Formula  Space group  System  Theory  Shortest distance between the two Po atoms [Å]
In8PoS7Se4  P1  far pair  HSE  6.107